{"formula": "Gd₂SiMoO₈", "sg": "I-4", "case": "+1.5% biaxial strain in the (001) plane", "xc": "DFT (PBEsol)", "computed band gap [eV]": 2.3}
{"formula": "Ni₂Al₅", "sg": "R-3m", "case": "-0.8% biaxial strain in the (0001) plane", "xc": "EAM (force field)", "energy relative to the unstrained cell [meV/atom]": 1.223, "mean in-plane stress, positive in tension [GPa]": -1.826}
{"formula": "HfTiN", "sg": "Cmmm", "case": "-1% uniaxial strain along [100]", "xc": "SCAN", "computed band gap [eV]": 0.0}
{"formula": "Cd₃ZnS₄", "sg": "P-43m", "case": "+1% biaxial strain in the (001) plane", "xc": "DFT (r2SCAN)", "computed smallest direct gap [eV]": 1.677}
{"formula": "Bh CoPt", "sg": "P-6m2", "xc": "PET-OMat-S (machine-learned potential)", "shear modulus (Hill average) [GPa]": 91.35, "Young's modulus (Hill average) [GPa]": 239.0, "elastic constant C11 [GPa]": 351.9, "elastic constant C12 [GPa]": 144.3, "elastic constant C13 [GPa]": 137.3, "elastic constant C33 [GPa]": 329.9, "experiment": "CoPt (phase not stated): Young's modulus = 196.13 GPa (tempered after quenching, partly ordered)"}
{"formula": "tetragonal strontium titanate", "case": "-2% biaxial strain in the (001) plane", "xc": "MACE-MPA-0+D3(BJ) (machine-learned potential)", "lowest optical phonon at the zone centre (negative if imaginary) [cm⁻¹]": -134.8}
{"formula": "BaSrHf2O6", "sg": "Imm2", "xc": "PBE+U", "remark": "doubtful", "hole mass (harmonic mean over directions) [m_e]": 1.957}
{"formula": "Ta₂Mo₂SeTe₇", "sg": "P3m1", "xc": "rev-vdW-DF2", "density of states within about 0.4 eV of the Fermi level [states/eV per atom]": 0.449}